Calculated properties

Task: estimate the PBEsol result for Ag4InGaO8 (I-4, tetragonal).
Answer: density of states N(E) averaged over approximately EF ± 0.4 eV 0.468 states/eV per atom and highest phonon frequency at q = 0 for the cell used in the calculation 548.7 cm^-1

Task: estimate the r2SCAN result for Rh5PtAu2Zn4 (I4/mmm, tetragonal).
Answer: density of states N(E) averaged over approximately EF ± 0.4 eV 0.918 states/eV per atom, highest phonon frequency at q = 0 for the cell used in the calculation 244.2 cm^-1 and mixing energy relative to Pt3AuZn2 and Rh3AuZn2 in the P4/mmm structure -4.104 meV per atom

Q: What does HSE06+D3(BJ) give for Nb4S3Se5 (P3m1, trigonal) (+2.4% uniaxial deformation along [1-100])?
A: The density of states N(E) averaged over approximately EF ± 0.4 eV is 0.609 states/eV per atom, the E(ε) − E(0) is 5.876 meV per atom and the uniaxial stress σ (positive in tension) is 3.848 GPa.

Q: What does vdW-DF3-opt1 give for Y6C3Se2S (C2/m) (at 4.5 GPa)?
A: The density of states N(E) averaged over approximately EF ± 0.4 eV is 0.152 states/eV per atom.

Task: estimate the HSE06 result for Zr3Sc3Ru2Pt4 (I4/mmm, tetragonal).
Answer: density of states N(E) averaged over approximately EF ± 0.4 eV 0.467 states/eV per atom

Q: What does HSE06 give for Nb5MoC3N3 (P3m1, trigonal)?
A: The density of states N(E) averaged over approximately EF ± 0.4 eV is 0.291 states/eV per atom.

Task: estimate the BLYP result for AgAl4Si (I4_1/amd, tetragonal).
Answer: density of states N(E) averaged over approximately EF ± 0.4 eV 0.302 states/eV per atom

Q: What does vdW-DF-cx give for Ga2AlInN2As2 (Pm, monoclinic)?
A: The density of states N(E) averaged over approximately EF ± 0.4 eV is 0.036 states/eV per atom.